DFT results

When TaTiMoS6 (P3m1, #156) is calculated with r2SCAN+D3(BJ), the formation energy from the elements is -1.24 eV/atom. When Zn2SSe (I-42d, #122) is calculated with DFT-LDA, the formation energy from the elements is -0.81 eV/atom. We ran DFT-LDA on Mn3CdN (Pm-3m, #221) (remark: not the ground state) and found that its formation energy from the elements is -0.19 eV/atom. We ran optB88-vdW on InSnCu4 (F-43m, #216) and found that its formation energy from the elements is 0.03 eV/atom. We ran r2SCAN+SOC on Mo4AlPt3 (Amm2, #38) and found that its formation energy from the elements is -0.31 eV/atom. When Pb4SeTe3 (P4/mmm, #123) is calculated with r²SCAN, the formation energy from the elements is -0.53 eV/atom. When Ba2LaAuO6 (Fm-3m) is calculated with GGA-PBEsol, the formation energy from the elements is -2.14 eV/atom. We ran RPA@r2SCAN on MgNi2Ga (P4/mmm) (remark: doubtful: it includes the strain energy of another functional's geometry) and found that its formation energy from the elements is -0.30 eV/atom. We ran RPA@r2SCAN on Zr2InN (R3m, #160) and found that its formation energy from the elements is -1.14 eV/atom. We ran MACE-MPA-0 (machine-learned potential) on YPtAs (P63mc, #186) and found that its formation energy from the elements is -1.21 eV/atom. We ran MS2 on LiN3 (R-3m) (remark: doubtful: it includes the strain energy of another functional's geometry) and found that its formation energy from the elements is -0.03 eV/atom. As measured, LiN3 (C2/m) has a formation enthalpy of 10.8 kJ/mol (298 K). We ran GGA-PBEsol on CuHf3N4 (Pm-3m, #221) and found that its formation energy from the elements is -1.37 eV/atom.